r2SCAN+U gives spinel zinc cobaltite (at 300 K) a 3rd-order/2nd-order force ratio in percent for thermal displacements with classical statistics of 13, a percentage contribution of four-phonon processes to the scattering of heat-carrying phonons of 4 and a tunnelling contribution as a percentage of thermal conductivity of 1.